Crystal & Space group & Method & Bulk modulus [GPa] \\
\hline
Pr2MoO6 & I41/acd & r2SCAN & 110 \\
CoCrB & Pnma, #62 & PBE & 295 \\
BiPtEu & P6$_3$mc, #186 & r2SCAN & 56 \\
TlV2S4 & Imm2 & r2SCAN & 47 \\
TiZr$_2$NS$_2$ & P6$_3$/mmc, #194 & r2SCAN & 168 \\
AuK$_3$Cl$_2$ & I4/mmm, #139 & r²SCAN+rVV10 & 18 \\
Zn$_2$Zr$_3$ & P4$_2$/mnm, #136 & PBE & 99 \\
WReNi2Ir2 & P21/m & r2SCAN & 328 \\
Cr5BeB4 & P4/m & r2SCAN & 298 \\
NaBSe$_2$ & Pmna, #53 & r2SCAN & 16 \\
Th$_2$Na$_3$CsF$_{12}$ & R3, #146 & r2SCAN & 22 \\
SnMgTl$_2$Te$_4$ & I$\bar{4}$2m, #121 & r²SCAN+rVV10 & 26 \\
Ti$_5$Si$_3$O & P6$_3$/mcm, #193 & r2SCAN & 173 \\
AgScGe & P$\bar{6}$2m, #189 & r2SCAN & 103 \\
Pd$_3$NaO$_4$ & Pm$\bar{3}$n, #223 & PBE & 162 \\
BePbO$_2$ & Pca2$_1$, #29 & r²SCAN+rVV10 & 49 \\
BiIn$_6$Mg$_2$ & P$\bar{3}$1m, #162 & PBE & 37 \\
GaZnLa & Pnma, #62 & r2SCAN & 58 \\
Sc2Ti5B6N4 & R-3m & PBE & 245 \\
KIrB & P63/mmc & r2SCAN & 85 \\
MgLiKTe$_2$ & I$\bar{4}$m2, #119 & r2SCAN & 20 \\
CrTiB & P$\bar{6}$2m, #189 & r2SCAN & 196 \\
Nb2Co2In & P4/mbm & r2SCAN & 172 \\
Tl$_2$Rh & I4/mcm, #140 & r2SCAN & 74 \\